Computed values

Formula; System; Theory; Remark; Result
bare Mo(110); "reaction Si(OH)(OtBu)3 → Si(OtBu)3* + OH* (Si(OH)(OtBu)3 = tris(tert-butoxy)(hydroxy)silane) at a full inhibitor layer of aniline (bound by aniline → C6H6N* + ½ H2; 2.6 per nm²), less one molecule per cell,, 1.54 nm² cell, gas at 10 Pa"; transition-state theory on rev-vdW-DF2//r2SCAN+rVV10; "not checked against measurements; from a constrained structure, not a true saddle; with estimated vibrations"; log10 of the rate constant from the adsorbed state in s⁻¹ at 250 °C -3.1
a-MoO3 with 4.1 OH/nm² (Mo native oxide model); reaction O-H* + Ru(PhEt)(Et-chd) → O-Ru(Et-chd)(PhEt·H)* (Ru(PhEt)(Et-chd) = (1-ethyl-1,4-cyclohexadiene)(ethylbenzene)ruthenium), 1.46 nm² surface unit cell, gas-phase pressure of 10 Pa; transition-state theory on rev-vdW-DF2//r2SCAN+rVV10; "this method missed its lab check on sticking probabilities; a higher saddle may lie on the way; a lower path may exist; one patch of a glass that a learned potential made; with estimated vibrations"; log10 of the rate constant from the adsorbed state in s⁻¹ at 250 °C -2.7
hydroxylated monoclinic ZrO2(-111), with 4.5 bridging OH per nm², carrying the product of O-H* + MoO2(acac)2 → O-MoO2(acac)* + Hacac; reaction MoO2(acac)* + H2 → (MoO2(acac)·H2)* (with its H-H bond parted), 1.33 nm² surface unit cell, gas-phase pressure of 10 Pa; transition-state theory on optB88-vdW//r2SCAN+rVV10; "not checked against measurements; a lower path may exist; with estimated vibrations"; log10 of the rate constant from the adsorbed state in s⁻¹ at 250 °C -6.9
pristine (100) surface of TiN; "reaction [C6H6N]* + TiI4 → I* + [C6H6N]TiI3* at a full inhibitor layer of aniline (bound by aniline → C6H6N* + ½ H2; 4.5 per nm²), less one molecule per cell,, 1.78 nm² surface unit cell, gas-phase pressure of 10 Pa"; transition-state theory on optB88-vdW//r2SCAN+rVV10; "not checked against measurements; with estimated vibrations"; log10 of the rate constant from the adsorbed state in s⁻¹ at 400 °C 6.2